Simulation summary

NaLi3C4N4 (Pm)
functional: DFT (LDA)
remark: doubtful
orientationally averaged effective hole mass (harmonic average): 5.686 mₑ

yttrium hypocarbide (Y2C) (P-3m1), (11-20) face, film thickness 7.1 Å
functional: DFT-r2SCAN
avg. NN distance r_NN: 2.288 Å
height difference between the highest and lowest nuclei in the film: 5.415 Å
closest atom–atom distance: 2.267 Å